crystal & space group & system & functional & substitution energy [eV] \\
\hline
ordered Mg$_{0.5}$Zn$_{0.5}$SnAs$_{2}$ & #82 & S$_{\mathrm{As}}$ defect, 1/16 substitution & r²SCAN & -0.12 \\